First-principles data

Calculations on ordered Ga0.2Al0.8N (No. 87) (-4.5% uniaxial strain along [100], other dimensions held) with HSE06 hybrid DFT yield a ⟨dNN⟩ of 1.944 Å, a shortest Al nearest-neighbour distance of 1.925 Å and a d_max from Al to its first coordination shell of 2.034 Å.

With MGGAC, we obtain for ScTi2In3 intermetallic (No. 65) (on the lattice of ScZr2In3) an electronic DOS in a window of about ±0.2 eV centered on the Fermi energy of 0.949 states/eV per atom.